DFT results

HSE06 run on orthorhombic Mn8Ga3Ge [Amm2] finished: calculated energy band gap = 0.00 eV
HSE06 run on Mg4PdAu2, (0001)-cut slab, thickness ≈ 15 Å, indices referred to the ordered cell, Ag substituted for the outermost Mg finished: N(E) within ~0.2 eV of EF = 0.301 states/eV per atom
r²SCAN run on rhombohedral In4P3Sb [R3m] finished: calculated energy band gap = 0.00 eV
HSE06 run on tetragonal CaMg4Au2(001) slab [P42/mnm], 8.9 Å thin film finished: N(E) within ~0.2 eV of EF = 0.252 states/eV per atom
BEEF-vdW run on monoclinic TaWSiC3 [Cm] finished: volume = 12.5 Å^3/atom
PBEsol run on hexagonal Sr3RhN3(0001) slab [P63/m], 10.5 Å thin film finished: N(E) within ~0.2 eV of EF = 0.875 states/eV per atom
PET-OMat-S (machine-learned potential) run on tetragonal Fe2CoPt [I-4m2], neutral cobalt on the platinum site (CoPt), 36-atom host supercell, chemical potentials taken from the elemental phases finished: formation energy = 0.61 eV
r²SCAN run on cubic NbRhCoGa(110) slab [F-43m], 4.3 Å thin film (remark: doubtful: it includes the strain energy of another functional's geometry) finished: specific surface energy = 2.11 J/m^2
PET-MAD-S 1.6 (machine-learned potential) run on MgPd2As [Pnma], (001) surface, 5.6 Å film finished: specific surface energy = 1.05 J/m^2
r²SCAN run on monoclinic Au3Ag6In2 [C2/m] finished: a-axis length = 9.091 Å, b-axis lattice constant = 4.250 Å, unit-cell edge length c = 10.74 Å, density ρ = 12.27 g/cm³, avg. NN distance rNN = 2.885 Å, lattice parameter β (conventional cell) = 106.7 deg
PBEsol run on orthorhombic BaGa2Ge2 [Cmcm], neutral gallium vacancy defect (VGa), 30-atom host supercell, chemical potentials taken from the elemental phases finished: formation energy = 1.57 eV
PBEsol run on L12 Ni3Sn, germanium-on-tin substitution (GeSn), 1-in-8 replacement finished: ΔE_sub = -0.27 eV
LDA run on rhombohedral WMoSe4 [R3m], neutral selenium on the molybdenum site (SeMo), 24-atom host supercell, chemical potentials taken from the elemental phases (remark: doubtful: it includes the strain energy of another functional's geometry) finished: formation energy = 4.91 eV
rev-vdW-DF2 run on CdZn4SeTe4 [Imm2], (100) surface, 4.3 Å film (remark: doubtful: it includes the strain energy of another functional's geometry) finished: specific surface energy = 0.32 J/m^2
PBEsol run on cubic CoCuAl2 [Fm-3m], lithium-on-copper substitution (LiCu), 1-in-8 replacement finished: ΔE_sub = 0.08 eV
BEEF-vdW run on hexagonal Zr4AlC2Sb [P-6m2], neutral aluminum on the antimony site (AlSb), 32-atom supercell finished: N(E) within ~0.4 eV of EF = 0.388 states/eV per atom
HSE06 run on CdHg2Zn2Se5 [I-4m2], (100) surface, 4.2 Å film finished: calculated minimum direct energy gap = 2.311 eV
revTPSS run on Ta8PdPt [P-1] (remark: doubtful: it includes the strain energy of another functional's geometry) finished: ΔEf = -0.17 eV/atom
r²SCAN run on monoclinic MgCd2Se3 [Cm], arsenic-on-selenium substitution (AsSe) (site 2 of 6), 1-in-12 replacement (remark: doubtful: the moment doesn't fit the electron count, so bands are partly filled on this k-mesh) finished: total spin moment ms of the cell = 0.778 μ_B, largest on-site spin moment = 0.280 μ_B
PET-MAD-S 1.6 (machine-learned potential) run on tetragonal TaNb2Mo5 [I4/mmm], zirconium-on-niobium substitution (ZrNb), 1-in-8 replacement finished: ΔE_sub = 0.30 eV
HSE06 run on triclinic CdHg5SeTe5 [P1], neutral tellurium vacancy defect (VTe) (site 5 of 5), 24-atom host supercell, chemical potentials taken from the elemental phases (remark: doubtful: it includes the strain energy of another functional's geometry) finished: formation energy = 1.17 eV
HISS run on monoclinic Y3Cu4Si2(001) slab [C2/m], 7.7 Å thin film finished: calculated energy band gap = 0.00 eV
HSE06+D3(BJ) run on laitakarite (Bi4Se3) finished: calculated occupied-unoccupied gap = 0.027 eV
r2SCAN+D3(BJ) run on rhombohedral GeP [R3m], two-dimensional (2D) nanosheet, 1L finished: electron affinity = 4.30 eV
rVV10 run on monoclinic TaMoReSe6 [Cm], two-dimensional (2D) nanosheet, layer count 2 (remark: doubtful) finished: valence band maximum below the vacuum level = 5.05 eV
SevenNet-0 (machine-learned potential) run on cubic CaRh3O4 [Pm-3n], nitrogen-on-oxygen substitution (NO), 1-in-16 replacement finished: ΔE_sub = 2.82 eV
PBEsol run on MoSi2-type Ti2Pd, lanthanum-on-titanium substitution (LaTi), 1-in-18 replacement finished: N(E) within ~0.4 eV of EF = 0.847 states/eV per atom
HSE06 run on Sc4SbBi3 [P2/c], Pb substituting for Sc (next to 5 Bi and 1 Sb), 6.25% Pb finished: N(E) within ~0.4 eV of EF = 0.136 states/eV per atom
r²SCAN run on tetragonal Sc4Bi4TeSe3 [I4mm] finished: volume = 25.7 Å^3/atom
MS-PBEl run on monoclinic SnGe9Si2 [Cm], gallium-on-germanium substitution (GaGe) (site 4 of 9), 1-in-27 replacement (remark: doubtful: it includes the strain energy of another functional's geometry) finished: ΔE_sub = 0.25 eV
SCAN+rVV10 run on orthorhombic Ga3NAsSb [Imm2] finished: N(E) within ~0.2 eV of EF = 0.175 states/eV per atom
TASK run on tetragonal Ni2CuIn(100) slab [I-4m2], 9.3 Å thin film finished: WF = 4.15 eV